Calculated properties

When YMnGeO5 in P-1 is calculated with mBEEF, the largest local magnetic moment (spin contribution) is 3.676 μ_B.
When Ru1 Ti3 in Fm-3m, No. 225 is calculated with r2SCAN meta-GGA, the a is 6.313 Å, the density is 6.459 g/cm³, the ⟨dNN⟩ is 2.734 Å and the minimum nearest-neighbour distance is 2.734 Å.
When B(Ga) in indium gallium zinc oxide in R3m, No. 160 (1 of 4 replaced) is calculated with PET-OMat-S (machine-learned potential), the substitution energy is 1.06 eV.
When Cd4 S3 Se2 Zn1 in Cm, No. 8 is calculated with r2SCAN meta-GGA, the hole effective mass (harmonic mean over directions) is 0.333 mₑ.